{"compound": "amorphous gallium zinc oxide (Ga:Zn = 1:1 in atomic ratio) with interstitial oxygen", "system": "mean across sites", "method": "DD-PBE0", "remark": "a learned potential made the glass; not checked against measurements; it may sooner change its charge at most sites; a lower hop is often missed", "lowest single-hop barrier (charge 0, the O-O bond passes to another pair of O) [eV]": 1.53}
{"compound": "H interstitial in amorphous In-Ga-Sn-Zn-O with atomic ratio In:Ga:Sn:Zn = 2:1:1:2", "system": "mean across sites", "method": "DD-PBE0", "remark": "a learned potential made the glass; not checked against measurements", "lowest single-hop barrier for proton transfer to another O, charge +1 [eV]": 0.76}